Calculated properties

We ran r2SCAN+D4 on C₆H₅FN₂ (P1̄) (remark: doubtful) and found that its electron band mass is 5.07 m0. We ran mBJ on C₄H₇I₂NS₂ (Cc) (at 5 GPa) (remark: doubtful) and found that its electron band mass is 6.89 m0. When KTlC₂O₆ (R3̄) is calculated with DFT-r2SCAN (remark: doubtful), the electron band mass is 0.98 m0. When C6H14P4O4Te2 (P-1) (-1.2% biaxial strain in the (001) plane) is calculated with r2SCAN+D3(BJ), the electron band mass is 0.89 m0. When ordered Ba₀.₅Ca₀.₅Ag₂GeS₄ (P222) is calculated with DFT-PBEsol (remark: doubtful: the gap is so narrow that the bands may be inverted), the electron band mass is 0.25 m0. When BeGa2Te4 (I-4) is calculated with DFT-r2SCAN, the electron band mass is 0.50 m0. When SnPt₂S₃Se₃ (P3m1) (biaxial ε_∥ = -1.6%, (0001) plane) is calculated with rVV10, the electron band mass is 0.48 m0. When ordered Sc₀.₆₂₅Ga₀.₃₇₅N (C222) is calculated with DFT-PBEsol (remark: doubtful), the electron band mass is 0.38 m0. We ran PBEsol+D3(BJ) on tribromofluoromethane (Pnma) (remark: doubtful) and found that its electron band mass is 2.79 m0. When manganese(II) hexafluorotitanate (Fm3̄m) is calculated with WC (remark: doubtful), the electron band mass is 2.55 m0. We ran DFT-HSE06 on Ba₂CePuO₆ (Fm3̄m) and found that its electron band mass is 1.48 m0. We ran AK13 on scheelite strontium tungstate (-1.5% uniaxial deformation along [110]) (remark: doubtful) and found that its electron band mass is 4.22 m0.